hexagonal Ni3Pd3Cd2 in P-6m2, 1 + 1 superlattice by MACE-MPA-0 (machine-learned potential) -> cell volume per atom 15.1 A^3/atom